Computed values

La2Cu7Al (P-4m2) was studied in r2SCAN, where its unscreened Drude plasma energy equals 4.53 eV, its smallest eigenvalue of the unscreened plasma frequency tensor equals 3.22 eV, its lowest-energy plasmon equals 12.03 eV, its plasmonic figure of merit −ε′/ε″ at 633 nm equals 0.76, its opaque-surface solar absorptance α_sol equals 31 % and its T_vis of a 10 nm film equals 33 %. Within r2SCAN, cubic MgNbRuRh (No. 216) is found to have an unscreened Drude plasma energy of 1.76 eV, a lowest-energy plasmon of 14.77 eV, an opaque-surface solar absorptance α_sol of 42 %, a T_vis of a 10 nm film of 15 % and a mean imaginary dielectric constant ε₂ due to interband transitions at wavelengths of 800 to 2500 nm of 43. monoclinic Mg4Ag3Au2 (No. 12) was studied in r2SCAN, where its unscreened Drude plasma energy equals 7.61 eV, its smallest eigenvalue of the unscreened plasma frequency tensor equals 7.09 eV, its lowest-energy plasmon equals 7.75 eV, its plasmonic figure of merit −ε′/ε″ at 633 nm equals 1.2, its opaque-surface solar absorptance α_sol equals 17 % and its T_vis of a 10 nm film equals 29 %. Within r2SCAN, monoclinic Ag6InGa5 (No. 12) is found to have an unscreened Drude plasma energy of 8.12 eV, a smallest eigenvalue of the unscreened plasma frequency tensor of 7.12 eV, a lowest-energy plasmon of 10.28 eV, a plasmonic figure of merit −ε′/ε″ at 633 nm of 1.5, an opaque-surface solar absorptance α_sol of 18 % and a T_vis of a 10 nm film of 20 %. Within r2SCAN, Y2MgZn2 (P4/mbm) is found to have an unscreened Drude plasma energy of 3.42 eV, a smallest eigenvalue of the unscreened plasma frequency tensor of 2.64 eV, a lowest-energy plasmon of 12.72 eV, a plasmonic figure of merit −ε′/ε″ at 633 nm of 0.25, an opaque-surface solar absorptance α_sol of 38 % and a T_vis of a 10 nm film of 31 %. Within r2SCAN, Mg2PdGa6 (C2/m) is found to have an unscreened Drude plasma energy of 6.55 eV, a smallest eigenvalue of the unscreened plasma frequency tensor of 5.80 eV, a lowest-energy plasmon of 14.30 eV, a plasmonic figure of merit −ε′/ε″ at 633 nm of 0.62, an opaque-surface solar absorptance α_sol of 25 % and a T_vis of a 10 nm film of 14 %. tetragonal BaIn2Sb (No. 99) was studied in r2SCAN+rVV10, where its unscreened Drude plasma energy equals 2.96 eV, its smallest eigenvalue of the unscreened plasma frequency tensor equals 0.89 eV, its lowest-energy plasmon equals 0.68 eV, its onset of interband transitions equals 0.77 eV, its above-plasmon transparency window width equals 0.09 eV and its opaque-surface solar absorptance α_sol equals 51 %. Within r2SCAN, tetragonal CaNi4In2 (No. 140) is found to have an unscreened Drude plasma energy of 3.36 eV, a smallest eigenvalue of the unscreened plasma frequency tensor of 2.72 eV, a lowest-energy plasmon of 11.98 eV, a plasmonic figure of merit −ε′/ε″ at 633 nm of 0.24, an opaque-surface solar absorptance α_sol of 41 % and a T_vis of a 10 nm film of 34 %. cubic Ba2CaRuO6 (No. 225) was studied in r2SCAN, where its unscreened Drude plasma energy equals 1.33 eV, its lowest-energy plasmon equals 0.69 eV, its above-plasmon transparency window width equals 0.85 eV, its opaque-surface solar absorptance α_sol equals 78 %, its T_vis of a 10 nm film equals 61 % and its mean imaginary dielectric constant ε₂ due to interband transitions at wavelengths of 800 to 2500 nm equals 0.44. orthorhombic NdCoAl4 (No. 51) was studied in r2SCAN, where its unscreened Drude plasma energy equals 2.02 eV, its smallest eigenvalue of the unscreened plasma frequency tensor equals 1.87 eV, its lowest-energy plasmon equals 14.97 eV, its opaque-surface solar absorptance α_sol equals 43 %, its T_vis of a 10 nm film equals 20 % and its width of the photon-energy range with hyperbolic dispersion equals 0.00 eV. Within r2SCAN, NbVMo2 (Pmma) is found to have an unscreened Drude plasma energy of 7.24 eV, a smallest eigenvalue of the unscreened plasma frequency tensor of 6.18 eV, a lowest-energy plasmon of 11.19 eV, a plasmonic figure of merit −ε′/ε″ at 633 nm of 0.09, an opaque-surface solar absorptance α_sol of 32 % and a T_vis of a 10 nm film of 16 %. Within r2SCAN, orthorhombic Ba3Ag9Au2 (No. 71) is found to have an unscreened Drude plasma energy of 3.99 eV, a smallest eigenvalue of the unscreened plasma frequency tensor of 3.62 eV, a lowest-energy plasmon of 7.23 eV, a plasmonic figure of merit −ε′/ε″ at 633 nm of 0.61, an opaque-surface solar absorptance α_sol of 37 % and a T_vis of a 10 nm film of 36 %.